HfTiFe4 [P-3m1, no. 164]
functional: DFT (LDA)
net spin moment: 0.89 μB/atom